DFT results

crystal, space group, case, method, remark, result, experiment
Cr2NCl, P3m1, "(11-20) surface, 6.3 Å film", DFT (PBE), doubtful: it includes the strain energy of another functional's geometry, γ_surf 0.76 J/m², -
SrH2, -, "(001) film, about 14 Å thick, with Cl for the outermost H", PBE+D3(BJ), -, electron affinity 2.47 eV, -
Ge₃Si₂C, "P3m1, #156", "Ga_Si center (next to 4 Ge), 1 of 8 replaced", DFT (PBEsol), -, "lattice constant a 3.700 Å; lattice constant c 9.250 Å; ⟨dNN⟩ (dopant site, 4-fold coordination) 2.375 Å; change in average atomic volume 0.239 %", -
Ga2Al2SiO8, Cm, "Ge substituting for Al (6-fold site), 1 in 4", MACE-MPA-0 (machine-learned potential), -, substitutional energy 4.36 eV, -
InGa₂Al₃P₆, "P31m, #157", -, DFT (r2SCAN), doubtful: it includes the strain energy of another functional's geometry, excess enthalpy over a mechanical mixture of P3m1 GaAlP₂ and P3m1 InAlP₂ -4.726 meV/atom, -
YInN₂, "R3̄m, #166", "(112̄0) facet, 6.9 Å thick", PET-OMAD-S (machine-learned potential), -, γ_surf 1.86 J/m², -
KNiPS4, P42/mnm, "neutral Ni vacancy (site 2 of 2), 28-atom cell", hybrid DFT (HSE06), doubtful, computed largest energy gap near the Fermi level 0.502 eV, -
Ga2TeSe, R3m, "sheet, 2 layers", r2SCAN+D3(BJ), doubtful, electron affinity 3.71 eV, -
BaCaTi₂O₆, "Cm, #8", -, MACE-MPA-0 (machine-learned potential), -, volume 12.7 Å^3/atom, -
CdZnTe₂, "P3m1, #156", "(112̄0) facet, 6.8 Å thick", PET-OMAD-S+D3(BJ) (machine-learned potential), -, γ_surf 0.48 J/m², -
PdIn₂, "I4/mmm, #139", "(010) facet, 7.3 Å thick", MACE-MPA-0 (machine-learned potential), -, γ_surf 0.53 J/m², -
Al₃InAs₄, "P4̄3m, #215", -, DFT (PBEsol), -, formation energy -0.37 eV atom⁻¹, -
SnSi₄C₂Ge₃, "Cm, #8", "neutral Geᵢ center, 30-atom supercell, referenced to the pure elements", DFT (r2SCAN), -, E_form 2.40 eV, -
MoN (molybdenum mononitride), "P6₃/mmc, #194", "neutral V_N center, molybdenum-rich, 32 atoms/cell", PET-OMAD-S (machine-learned potential), -, E_form 0.42 eV, -
Li2AgGe, R-3m, "(0001) surface, 14.4 Å film", DFT (r2SCAN), -, total DOS at the Fermi energy 0.142 states/eV per atom, -
FeMoGe₂, "P2₁, #4", -, PET-OMat-S (machine-learned potential), -, wavenumber of the lowest-lying optical phonon at the Brillouin zone centre (negative if imaginary) 97.60 cm-1, -
α-V2O5, Pmmn, "(010) surface, 11.6 Å film", CHGNet 0.3.0 (machine-learned potential), -, γ_surf 0.46 J/m², -
GeSi₄, "R3m, #160", "Ga_Ge center (site 1 of 2), Ga doping level: 16.7%", DFT (PBEsol), -, "lattice constant a 3.870 Å; lattice constant c 47.51 Å; ⟨dNN⟩ (dopant site, 4-fold coordination) 2.378 Å; change in average atomic volume 0.050 %", -
TiTaAl₄, "Imma, #74", "neutral V_Ti center, supercell of 24 atoms", DFT (PBEsol), -, average outward breathing displacement of the defect's nearest neighbours -0.019 Å; maximum host-atom displacement 0.059 Å, -
Si₃GeSn₂, "Imm2, #44", "(100) facet, 6.2 Å thick hydrogen-passivated film", PET-MAD-S 1.6 (machine-learned potential), -, surface energy referenced to the bulk and molecular H₂ 0.351 J/m², -
AlIn₃Ga₂N₆, "P1, #1", -, LAK, -, computed band gap 1.46 eV, -
NbFeB, "P31m, #157", "neutral V_B center (6-fold site), supercell of 27 atoms", DFT (PBE), doubtful, cell spin magnetic moment 2.661 μ_B, -
beta-silicon nitride, -, "(0001) facet, 4.4 Å thick", DFT (LDA), -, γ_surf 3.41 J/m², "Si3N4 (phase not stated): mean surface energy = 1.8 J/m² (powder, clean, not oxidised)"
In2TeSe, P4/mmm, "(110) surface, 15.3 Å film", PW91, -, electronic density of states near the Fermi level (within about 0.2 eV) 0.522 states/eV per atom, -